Simulation summary

DFT-PBEsol gives the In4Au(110) surface (Ccce) (11.4 Å slab) a WF of 3.90 eV.